Simulation summary

The (110) surface of Au3Cu2 (I4/mmm) (4.0 Å film) was studied in WC (remark: doubtful: it includes the strain energy of another functional's geometry), where its surface energy equals 1.67 J/m2. In experiments on Cu0.4Au0.6 (alloy), the mean surface energy is 0.91 J/m² (1123 K). Within HSE06, the NiCu$_{3}$ (100) surface (No. 139) (8.9 Å film) (remark: doubtful: it includes the strain energy of another functional's geometry) is found to have a surface energy of 1.65 J/m2. the Sr$_{6}$N$_{2}$OF$_{3}$ (010) surface (No. 12) (11.1 Å film) was studied in r2SCAN (remark: doubtful: it includes the strain energy of another functional's geometry), where its surface energy equals 0.72 J/m2. the ZrRuNiIn (110) surface (No. 216) (6.7 Å film) was studied in r2SCAN, where its surface energy equals 1.65 J/m2. the CrIrNi (010) surface (No. 11) (10.4 Å film) was studied in TM (remark: doubtful: it includes the strain energy of another functional's geometry), where its surface energy equals 3.01 J/m2. The (110) surface of Ag2V2TiS6 (C2/m) (9.5 Å film) was studied in r2SCAN (remark: doubtful: the cell, or its vacuum, may be too small for this result), where its surface energy equals 0.41 J/m2. the Ti$_{3}$VC$_{2}$N$_{2}$ (010) surface (No. 8) (7.4 Å film) was studied in PBEsol, where its surface energy equals 3.27 J/m2. Within WC, the NaTlO$_{2}$ (101) surface (No. 141) (4.3 Å film) (remark: doubtful: it includes the strain energy of another functional's geometry) is found to have a surface energy of 0.55 J/m2. Within HSE06, the U$_{2}$SbN$_{2}$ (11$\bar{2}$0) surface (No. 164) (3.8 Å film) (remark: doubtful: it includes the strain energy of another functional's geometry) is found to have a surface energy of 0.92 J/m2. Within HSE06, the ScRh$_{4}$ (110) surface (No. 87) (4.3 Å film) (remark: doubtful: it includes the strain energy of another functional's geometry) is found to have a surface energy of 2.22 J/m2. Within r2SCAN, the CaZnAs (100) surface (No. 12) (9.8 Å film) is found to have a surface energy of 1.00 J/m2. the CuZn$_{2}$P$_{2}$O$_{8}$ (001) surface (No. 2) (6.1 Å film) was studied in r²SCAN+D3(BJ), where its surface energy equals 0.53 J/m2. Within LDA, the (110) surface of ScIrCoGa (F-43m) (8.6 Å film) (remark: doubtful: it includes the strain energy of another functional's geometry) is found to have a surface energy of 2.21 J/m2. Within PET-MAD-S 1.6 (machine-learned potential), the BaPtBi (11$\bar{2}$0) surface (No. 194) (7.0 Å film) is found to have a surface energy of 0.71 J/m2. the 15R-zinc sulfide (11$\bar{2}$0) surface (No. 160) (7.6 Å film) was studied in PET-MAD-S 1.6 (machine-learned potential), where its surface energy equals 0.52 J/m2. the Mn$_{3}$Fe$_{3}$Co (11$\bar{2}$0) surface (No. 160) (6.1 Å film) was studied in PBEsol (remark: not the ground state; doubtful), where its surface energy equals 3.23 J/m2. A (001) slab of cobalt tellurite (CoTeO$_{3}$) (No. 62) (10.5 Å film) was studied in HSE06 (remark: not the ground state), where its surface energy equals 0.44 J/m2. Within PBEsol, the (11-20) surface of Ni2AgAl3 (P3m1) (4.2 Å film) is found to have a surface energy of 1.60 J/m2. the Zr$_{3}$Mn$_{3}$Ge$_{2}$Si (10$\bar{1}$0) surface (No. 189) (5.7 Å film) was studied in PBEsol, where its surface energy equals 2.35 J/m2. the Ba$_{2}$PtGa (11$\bar{2}$0) surface (No. 160) (6.7 Å film) was studied in PET-OMAD-S (machine-learned potential), where its surface energy equals 0.46 J/m2. the Pt$_{6}$Ag$_{5}$ (100) surface (No. 12) (22.1 Å film) was studied in HSE12 (remark: doubtful: it includes the strain energy of another functional's geometry), where its surface energy equals 1.71 J/m2. the FeNi$_{6}$ (11$\bar{2}$0) surface (No. 148) (9.8 Å film) was studied in EAM (force field), where its surface energy equals 1.98 J/m2. Within PBEsol, the mitrofanovite Pt$_{3}$Te$_{4}$ (11$\bar{2}$0) surface (10.0 Å film) is found to have a surface energy of 1.02 J/m2. the Pb$_{2}$STe (11$\bar{2}$0) surface (No. 160) (6.4 Å film) was studied in r2SCAN, where its surface energy equals 0.30 J/m2. Within WC, the TiMnRuAl (110) surface (No. 216) (4.2 Å film) (remark: doubtful: it includes the strain energy of another functional's geometry) is found to have a surface energy of 2.40 J/m2. the Rh$_{2}$Pt (100) surface (No. 139) (9.5 Å film) was studied in HSE12 (remark: doubtful: it includes the strain energy of another functional's geometry), where its surface energy equals 2.45 J/m2. the L12 Pt$_{3}$In (311) surface (7.2 Å film) was studied in r²SCAN+SOC (remark: doubtful: it includes the strain energy of another functional's geometry), where its surface energy equals 1.75 J/m2. Within HISS+SOC, the AuTlS$_{2}$ (100) surface (No. 127) (11.1 Å film) (remark: doubtful: it includes the strain energy of another functional's geometry) is found to have a surface energy of 0.14 J/m2. the InGa$_{2}$Te$_{4}$ (101) surface (No. 121) (10.9 Å film) was studied in PET-OMAD-S (machine-learned potential), where its surface energy equals 0.27 J/m2. Within LDA, the Ba$_{2}$NiO$_{4}$ (001) surface (No. 139) (12.9 Å film) (remark: doubtful: it includes the strain energy of another functional's geometry) is found to have a surface energy of 0.40 J/m2. Within HSE03, the Mn$_{2}$Zr$_{2}$CGe$_{2}$ (100) surface (No. 139) (7.6 Å film) (remark: doubtful: it includes the strain energy of another functional's geometry) is found to have a surface energy of 1.71 J/m2. Within PBEsol, the (0001) surface of Rh2Al3 (P-3m1) (10.2 Å film) is found to have a surface energy of 1.64 J/m2.